Within r2SCAN shifted to the HSE06 gap + spin-orbit coupling, BiSbS3 [Pnma] is found to have a na(589 nm) of 3.79, a refractive index along the b axis at 589 nm of 4.84 and a refractive index along the c axis at 589 nm of 4.58.

Within r2SCAN shifted to the HSE06 gap, CoPaNpS4 [P-1, No. 2] is found to have a n(589 nm) at 16° from c of 3.28, a refractive index at 589 nm in a direction 32° from the a axis of 3.06 and a refractive index at 589 nm for light polarized at 26° to b of 3.71.

Within r2SCAN+U shifted to the HSE06 gap, Ca2ScWO6 [C2/m, No. 12] is found to have a refractive index at 589 nm in a direction 60° from the a axis of 2.24, a n(589 nm) at 37° from c of 2.31 and a refractive index at 589 nm for light polarized at 27° to b of 2.32.

Within r2SCAN+U shifted to the HSE06 gap, Mn3(P2O7)2 [P-1] is found to have a n(589 nm) at 29° from c of 1.51, a refractive index at 589 nm in a direction 43° from the a axis of 1.57 and a refractive index at 589 nm for light polarized at 32° to b of 2.13.

KCu2InF8 [I422, No. 97] was studied in r2SCAN shifted to the HSE06 gap, where its refractive index at 589 nm (E ⊥ c) equals 1.51 and its refractive index along the c axis at 589 nm equals 1.53.

Within r2SCAN+rVV10 shifted to the HSE06 gap, Cs3La2SmS6 [C2/m, No. 12] is found to have a RI (λ = 589 nm, ⊥ ab plane) of 2.19, a refractive index along the b axis at 589 nm of 2.28 and a na(589 nm) of 2.28.

Within r2SCAN shifted to the HSE06 gap, Li2ZnBr4 [Pnma] is found to have a na(589 nm) of 1.85, a refractive index along the b axis at 589 nm of 1.85 and a refractive index along the c axis at 589 nm of 1.88.

RaAg2SiS4 [I222, No. 23] was studied in r2SCAN shifted to the HSE06 gap, where its na(589 nm) equals 2.47, its refractive index along the b axis at 589 nm equals 2.46 and its refractive index along the c axis at 589 nm equals 2.36.

CsTlHgS2 [P2/c, No. 13] was studied in r2SCAN+rVV10 shifted to the HSE06 gap, where its n(589 nm) at 16° from c equals 2.59, its refractive index at 589 nm in a direction 27° from the a axis equals 2.69 and its refractive index along the b axis at 589 nm equals 2.88.

AgAuO2 [P21/c, No. 14] was studied in r2SCAN shifted to the HSE06 gap, where its refractive index along the b axis at 589 nm equals 2.77, its refractive index at 589 nm in a direction 37° from the a axis equals 2.84 and its n(589 nm) at 23° from c equals 3.92.

Within r2SCAN+U shifted to the HSE06 gap, Na2FeAlSi4O12 [C2, No. 5] is found to have a n(589 nm) at 9° from c of 1.69, a refractive index along the b axis at 589 nm of 1.71 and a n(589 nm) nearly ⊥ bc of 1.72.

Within r2SCAN+rVV10 shifted to the HSE06 gap, Rb3Ba2PaS6 [C2/m, No. 12] is found to have a RI (λ = 589 nm, ⊥ ab plane) of 2.08, a refractive index along the b axis at 589 nm of 2.15 and a na(589 nm) of 2.16.